DFT-LDA run on ZrTiSe4 (P2/m) finished: density of electronic states g(E) within roughly 0.2 eV on either side of the Fermi level = 0.227 states/eV per atom
GGA-PBE run on (001) CHf3N2 surface (I4/mmm, tetragonal), 20.7 Å thick film finished: density of electronic states g(E) within roughly 0.2 eV on either side of the Fermi level = 0.231 states/eV per atom
GGA-PBEsol run on NiAs-type ScTe (P63/mmc), (10-10) surface, 14.0 Å film finished: density of electronic states g(E) within roughly 0.2 eV on either side of the Fermi level = 0.746 states/eV per atom
GGA-PBEsol run on (100) ordered Hf0.5Ti0.5Si surface (Pmn2_1, orthorhombic), 3.7 Å thick film finished: density of electronic states g(E) within roughly 0.2 eV on either side of the Fermi level = 0.727 states/eV per atom
GGA-PBEsol run on NbReGe4 (niobium rhenium germanide) (C2/m, monoclinic), (100) surface plane, 4.1 Å thick film finished: density of electronic states g(E) within roughly 0.2 eV on either side of the Fermi level = 1.046 states/eV per atom
r²SCAN run on rock-salt InSe (Fm-3m), (110) surface, 6.3 Å film (remark: doubtful) finished: density of electronic states g(E) within roughly 0.2 eV on either side of the Fermi level = 0.322 states/eV per atom
vdW-DF-cx run on NbSSe (R3m), sheet, 1 layer finished: density of electronic states g(E) within roughly 0.2 eV on either side of the Fermi level = 0.928 states/eV per atom
rSCAN run on niobium trialuminide, (100)-oriented film, film thickness ~8 Å finished: density of electronic states g(E) within roughly 0.2 eV on either side of the Fermi level = 0.558 states/eV per atom
GGA-PBE run on Cu3Au-type Ni3Pt finished: density of electronic states g(E) within roughly 0.2 eV on either side of the Fermi level = 1.506 states/eV per atom, spin polarization around the Fermi energy = -69.06 %, maximum site-projected spin moment = 0.737 μ_B
GGA-PBE run on (001) MoPt2-type Pt2V surface, 8.4 Å thick film finished: density of electronic states g(E) within roughly 0.2 eV on either side of the Fermi level = 1.297 states/eV per atom
DFT-LDA run on CuSnO2 (copper tin oxide) (P4mm, tetragonal), atomically thin sheet, 3 monolayers (remark: doubtful) finished: density of electronic states g(E) within roughly 0.2 eV on either side of the Fermi level = 0.490 states/eV per atom
revPBE run on (100) intermetallic LaPd2Al2 surface (P4/nmm, tetragonal), 8.8 Å thick film finished: density of electronic states g(E) within roughly 0.2 eV on either side of the Fermi level = 0.743 states/eV per atom
GGA-PBE run on intermetallic TaNi2, (110)-oriented film, ca. 11 Å thick, outermost nickel exchanged for aluminum finished: density of electronic states g(E) within roughly 0.2 eV on either side of the Fermi level = 0.764 states/eV per atom
GGA-PBEsol run on (0001) CrSi2-type tantalum digermanide surface, 4.5 Å thick film finished: density of electronic states g(E) within roughly 0.2 eV on either side of the Fermi level = 0.583 states/eV per atom
GGA-PBE run on fluorite-type platinum dialuminide (Fm-3m, cubic) finished: density of electronic states g(E) within roughly 0.2 eV on either side of the Fermi level = 0.396 states/eV per atom, mean Fermi speed = 9.898 10⁵ m/s
GGA-PBE run on rhodium metal, (11-20)-oriented film, ca. 8 Å thick, outermost rhodium exchanged for cobalt (remark: doubtful) finished: density of electronic states g(E) within roughly 0.2 eV on either side of the Fermi level = 1.752 states/eV per atom
GGA-PBE run on (100) tetragonal tungsten disilicide surface, 4.8 Å thick film finished: density of electronic states g(E) within roughly 0.2 eV on either side of the Fermi level = 0.863 states/eV per atom
GGA-PBEsol run on (100) intermetallic ScPdZn surface (Cmcm, orthorhombic), 8.5 Å thick film finished: density of electronic states g(E) within roughly 0.2 eV on either side of the Fermi level = 0.738 states/eV per atom
GGA-PBE run on In6Al (C2/m), (100) surface, 17.5 Å film finished: density of electronic states g(E) within roughly 0.2 eV on either side of the Fermi level = 0.493 states/eV per atom
GGA-PBEsol run on HfZrSe4 (R-3m) finished: density of electronic states g(E) within roughly 0.2 eV on either side of the Fermi level = 0.355 states/eV per atom
GGA-PBEsol run on (100) ordered RuP0.5As0.5 surface (Pmn2_1, orthorhombic), 6.4 Å thick film finished: density of electronic states g(E) within roughly 0.2 eV on either side of the Fermi level = 0.844 states/eV per atom
GGA-PBE run on L10 GaMn finished: density of electronic states g(E) within roughly 0.2 eV on either side of the Fermi level = 0.458 states/eV per atom, mean Fermi speed = 5.267 10⁵ m/s, spin polarization around the Fermi energy = -25.67 %, maximum site-projected spin moment = 2.450 μ_B
GGA-PBEsol run on intermetallic TaAl (Cmmm, orthorhombic) finished: density of electronic states g(E) within roughly 0.2 eV on either side of the Fermi level = 0.358 states/eV per atom, mean Fermi speed = 5.629 10⁵ m/s
GGA-PBEsol run on ZrV2N3 (zirconium vanadium nitride) (P-3m1, trigonal), (10-10) surface plane, 7.8 Å thick film finished: density of electronic states g(E) within roughly 0.2 eV on either side of the Fermi level = 0.559 states/eV per atom
GGA-PBEsol run on ZrTi (P-3m1) finished: density of electronic states g(E) within roughly 0.2 eV on either side of the Fermi level = 1.046 states/eV per atom, mean Fermi speed = 2.485 10⁵ m/s
DFT-LDA run on CrSb2 (Pnnm), (010) surface, 6.8 Å film finished: density of electronic states g(E) within roughly 0.2 eV on either side of the Fermi level = 0.715 states/eV per atom, spin polarization around the Fermi energy = 40.31 %, maximum site-projected spin moment = 3.388 μ_B
GGA-PBEsol run on intermetallic CoFe (P2_1/m, monoclinic) finished: density of electronic states g(E) within roughly 0.2 eV on either side of the Fermi level = 0.884 states/eV per atom, mean Fermi speed = 3.227 10⁵ m/s, spin polarization around the Fermi energy = -65.67 %, maximum site-projected spin moment = 2.655 μ_B [measured: Fe0.5Co0.5 (B2, Pm-3m): ordered moment 3 μB (for Fe, ordered alloy, approximate value, polarised neutron diffraction)]
r²SCAN run on (100) γ′-AlCu3 surface, 4.2 Å thick film finished: density of electronic states g(E) within roughly 0.2 eV on either side of the Fermi level = 0.418 states/eV per atom
DFT-LDA run on (110) intermetallic NiCuAl2 surface (P4/mmm, tetragonal), 6.2 Å thick film finished: density of electronic states g(E) within roughly 0.2 eV on either side of the Fermi level = 0.414 states/eV per atom
GGA-PBEsol run on scandium antimonide, (001)-oriented film, ca. 12 Å thick, outermost scandium exchanged for lutetium finished: density of electronic states g(E) within roughly 0.2 eV on either side of the Fermi level = 0.196 states/eV per atom
r2SCAN+D3(BJ) run on HfS2Se2Sn (P2/m, monoclinic) finished: density of electronic states g(E) within roughly 0.2 eV on either side of the Fermi level = 0.088 states/eV per atom
GGA-PBEsol run on (110) intermetallic Zr2PtZn surface (P4mm, tetragonal), 7.1 Å thick film finished: density of electronic states g(E) within roughly 0.2 eV on either side of the Fermi level = 0.811 states/eV per atom